MoSnSeS$_3$ (space group Pm, monoclinic) by PBE+D3(BJ) => mean atomic volume 21 Å³/atom